[WC] B-V2O5 (C2/c): electron effective mass = 1.19 m_e
[DFT-PBEsol] AsFeNi (P-62m, hexagonal), parallel spin configuration: magnetic moment = 0.44 μB/atom